Computed values

Task: estimate the PBEsol on HSE06 geometries result for a magnesium–niobium defect pair (Mg_Hf–Nb_Hf) in monoclinic HfO2 (P21/c) (charge 0, spin 1/2, about C1 symmetry, nucleus: O with 3 Hf at 2.05 to 2.19 Å, 2.63 Å from the atom with the most spin) (remark: this charge is never the stable one; the sign means little, as η is near 1).
Answer: quadrupolar coupling constant χ of oxygen-17 -1.74 MHz